With PBEsol, we obtain for CrIr2 [Cmcm, orthorhombic] a formation enthalpy of -0.22 eV atom⁻¹. Calculations on TaPd8 [I4/mmm, tetragonal] with PBEsol yield a formation enthalpy of -0.34 eV atom⁻¹. With r2SCAN, we obtain for LuVO3 perovskite a highest spin magnetic moment among all atomic sites of 1.617 Bohr magnetons. Experiment gives LuVO3 (Pnma) an ordered moment of 1.18 μB (distorted perovskite, for V, 4.2 K, neutron diffraction). With r2SCAN, we obtain for Y2ZrP3 [I4/mmm, tetragonal] a DOS within ~0.2 eV of E_F of 0.252 states/eV per atom.